{"formula": "formation of Ta(CH₃O)₂N* and CH₃OH* from Ta(CH₃O)₃N* and H* on the nitrogen-terminated (101̄1) facet of ε-TaN", "xc": "RPBE//rev-vdW-DF2", "remark": "the saddle is only one stage's, and another may be higher; DFT didn't follow the whole path", "E_a relative to separately adsorbed reactants [eV]": 2.16}
{"formula": "BH₃* + Cl* → BH₂* + HCl* on Ir(111)", "xc": "RPBE//rev-vdW-DF2", "remark": "only an estimate, as no saddle converged; the top lies below the separated reactants or products", "E_a relative to separately adsorbed reactants [eV]": 0.92}
{"formula": "the reaction N(CH3)2* + HCOOH* → HN(CH3)2* + HCOO* on Mo(110)", "xc": "r2SCAN+rVV10//rev-vdW-DF2", "remark": "the same calculation in rev-vdW-DF2 missed its lab check", "E_a relative to separately adsorbed reactants [eV]": 0.72}
{"formula": "CH₂ICHO* + O* → CH₂ICO* + OH* on Ru(0001)", "xc": "r2SCAN+rVV10//rev-vdW-DF2", "remark": "the same calculation in rev-vdW-DF2 missed its lab check; only an estimate, as no saddle converged; a reactant or product has no intact minimum", "E_a relative to separately adsorbed reactants [eV]": 1.06}
{"formula": "surface step SiBr* + H* → HBr* + Si* over Si-terminated TaSi₂(101̄2)", "xc": "RPBE//rev-vdW-DF2", "remark": "the surface itself rearranges; an earlier saddle may be higher", "E_a relative to separately adsorbed reactants [eV]": 1.74}
{"formula": "CH₃OH* + Cl* → CH₃O* + HCl* on Rh(211)", "xc": "rev-vdW-DF2", "remark": "this method missed its lab check; freeing the products takes more than this barrier; only an estimate, as no saddle converged; a reactant or product has no intact minimum", "E_a relative to separately adsorbed reactants [eV]": 1.30}
{"formula": "reaction Ti(N(CH3)2)2Cl2* + H* → Ti(N(CH3)2)2Cl* + HCl* on Al-terminated Al3Ti(110)", "xc": "rev-vdW-DF2", "remark": "this method missed its lab check", "E_a relative to separately adsorbed reactants [eV]": 1.87}
{"formula": "step in which adsorbed CoCl₂ and adsorbed H react to give adsorbed CoCl and adsorbed HCl on Co/Si-terminated CoSi₂(110)", "xc": "RPBE//rev-vdW-DF2", "E_a relative to separately adsorbed reactants [eV]": 1.25}
{"formula": "step CoH* + H* → Co* + H₂* on the Al/Co-terminated CoAl(110) surface", "xc": "r2SCAN+rVV10//rev-vdW-DF2", "remark": "the same calculation in rev-vdW-DF2 missed its lab check; the energy of spin polarization is rev-vdW-DF2's; the program warned about an electronic state; may be too high, as its change with spin is borrowed; probably too high; only an estimate, as no saddle converged; the slab's lower magnetic state isn't used", "E_a relative to separately adsorbed reactants [eV]": 1.33}
{"formula": "MoI₄* + Si* -> MoI₃* + SiI* step on the Si-terminated Mo₃Si(110) slab", "xc": "rev-vdW-DF2", "remark": "this method missed its lab check; only an estimate, as no saddle converged", "E_a relative to separately adsorbed reactants [eV]": 0.46}
{"formula": "the reaction SiN(CH3)2* + H* → HN(CH3)2* + Si* on Ni/Si-terminated NiSi(111)", "xc": "optB88-vdW//rev-vdW-DF2", "remark": "the same calculation in rev-vdW-DF2 missed its lab check; the saddle is only one stage's, and another may be higher; a much lower path may exist; DFT didn't follow the whole path", "E_a relative to separately adsorbed reactants [eV]": 1.79}
{"formula": "Langmuir–Hinshelwood reaction between Mo(NH)Cl* and H* giving Mo(NH)* and HCl* on Mo/N-terminated beta-Mo₂N(001)", "xc": "RPBE//rev-vdW-DF2", "remark": "the program warned about an electronic state; probably too high; only an estimate, as no saddle converged", "E_a relative to separately adsorbed reactants [eV]": 2.89}